DFT results

Within r2SCAN+rVV10//rev-vdW-DF2, adsorbed layer of N atoms on Rh(211) (1.07 nm² cell) (remark: the surface itself rearranges; at best metastable in rev-vdW-DF2; the slab's lower magnetic state isn't used) is found to have an average formation energy per adsorbate at a coverage of 16.9 nm⁻², relative to gas-phase N2 of 0.51 eV.

The reaction Mo(CO)6 → Mo(CO)5* + CO* at a full inhibitor layer of pivalic acid (bound by tBuCOOH → C5H9O* + O* + ½ H2; 2.6 per nm²) on pristine Mo(110) (1.54 nm² cell, gas at 10 Pa) was studied in transition-state theory on rev-vdW-DF2//r2SCAN+rVV10 (remark: not checked against measurements; with estimated vibrations), where its log₁₀ of the net reaction rate per surface site (s⁻¹) at 150 °C, side reactions ignored equals -31.5, its log₁₀ of the net reaction rate per surface site (s⁻¹) at 250 °C, side reactions ignored equals -26.2 and its log₁₀ of the net reaction rate per surface site (s⁻¹) at 350 °C, side reactions ignored equals -22.5.